DyCuAs2 [P4/nmm] | GGA-PBEsol (remark: doubtful: the run may have ended in a false, metastable or unconverged electronic or spin state) | magnetic moment: 1.21 μB per atom
LaMn$_2$NSi [Cmcm] | N12 (remark: not the ground state) | magnetic moment: 0.46 μB per atom